SnZr3 in #194
functional: r2SCAN+rVV10
formation energy: -0.43 eV atom⁻¹